Compound  Symmetry  System  Method  Result
ordered Cd0.6Zn0.4S  Imm2, #44  (100) surface, t_film = 4.0 Å  DFT (PBEsol)  EA 3.69 eV
Al3Nb2  C2/m, #12  (110) surface, t_film = 9.7 Å  DFT (PBEsol)  electronic DOS in a window of about ±0.2 eV centered on the Fermi energy 0.625 states/eV per atom